Computed values

* Ra₃Sr₃S₂O₄ (P1̄): optB86b-vdW calculated smallest direct gap 2.353 eV
* CaTlO₆Br (P312), in the CaTlO₆I lattice: DFT (LDA) calculated smallest direct gap 0.314 eV